Computed values

When iron on the tungsten site (site 1 of 2) in rhombohedral Zr₂W₂C₃ (zirconium tungsten carbide) (R3m) (substitution level 1/8) is calculated with LDA, the density of states N(E) averaged over approximately EF ± 0.4 eV is 0.414 states/eV per atom, the spin polarisation of the electronic states near the Fermi level is -6.12 %, the net magnetic moment of the simulation cell (spin only) is 1.862 μ_B and the largest local spin magnetic moment μ_spin is 1.634 μ_B. We ran LDA on N substituting for C (next to 6 Ta) in HfTa3C4 (Pm-3m) (1 in 16) and found that its density of states N(E) averaged over approximately EF ± 0.4 eV is 0.302 states/eV per atom. When Zr2Si3Ge5 (I-4m2) is calculated with PBE, the density of states N(E) averaged over approximately EF ± 0.4 eV is 0.523 states/eV per atom. When arsenic on the silicon site in orthorhombic TiGeSi (F222) (substitution level 1/12) is calculated with PBEsol, the density of states N(E) averaged over approximately EF ± 0.4 eV is 0.355 states/eV per atom. We ran LDA on a neutral Ag vacancy (next to 8 Ag and 5 Cu) in Ag2Cu2Al (I4mm) (25-atom cell) and found that its density of states N(E) averaged over approximately EF ± 0.4 eV is 0.272 states/eV per atom. When bromine on the selenium site in rhombohedral Cd₂SSe (R-3m) (14.3% Br-doped) is calculated with PBE, the density of states N(E) averaged over approximately EF ± 0.4 eV is 0.076 states/eV per atom. We ran PBEsol on PtCu (P3m1) and found that its density of states N(E) averaged over approximately EF ± 0.4 eV is 0.575 states/eV per atom. We ran r2SCAN on cubic WAu₇ intermetallic (Im-3m) (remark: doubtful) and found that its density of states N(E) averaged over approximately EF ± 0.4 eV is 0.925 states/eV per atom. We ran r2SCAN on a neutral thorium vacancy in Th2Zn17-type Th₂Co₁₇ (supercell size: 38 atoms) and found that its density of states N(E) averaged over approximately EF ± 0.4 eV is 0.922 states/eV per atom, its spin polarisation of the electronic states near the Fermi level is -66.98 %, its net magnetic moment of the simulation cell (spin only) is 56.82 μ_B and its largest local spin magnetic moment μ_spin is 2.034 μ_B. When phosphorus on the antimony site (next to 2 Fe, 1 Os and 3 Sb) in monoclinic OsFeSb₃As (Pm) (16.7% P-doped) is calculated with PBEsol, the density of states N(E) averaged over approximately EF ± 0.4 eV is 0.442 states/eV per atom. When MoAl5 (R-3c) is calculated with LDA, the density of states N(E) averaged over approximately EF ± 0.4 eV is 0.245 states/eV per atom. We ran r2SCAN on orthorhombic TaNb₂Al₉ intermetallic (Immm) and found that its density of states N(E) averaged over approximately EF ± 0.4 eV is 0.158 states/eV per atom. We ran LDA on Pt2Ni6GeSi3 (Pm) (remark: doubtful: the average over energy may be far from the value at the Fermi level itself, and can even change the other way) and found that its density of states N(E) averaged over approximately EF ± 0.4 eV is 0.378 states/eV per atom. When a neutral interstitial nitrogen atom in tetragonal YIr₂Si₂ (yttrium iridium silicide) (I4/mmm) (supercell size: 25 atoms) is calculated with r2SCAN+rVV10, the density of states N(E) averaged over approximately EF ± 0.4 eV is 0.248 states/eV per atom. We ran r2SCAN on a neutral tin-on-cadmium antisite defect in trigonal BaCdSnH₂ (barium cadmium tin hydride) (P3m1) (supercell size: 40 atoms) and found that its density of states N(E) averaged over approximately EF ± 0.4 eV is 0.127 states/eV per atom. When arsenic on the germanium site (site 2 of 3) in orthorhombic W₄Ge₃Si₅ (Amm2) (substitution level 1/6) is calculated with r2SCAN, the density of states N(E) averaged over approximately EF ± 0.4 eV is 0.161 states/eV per atom.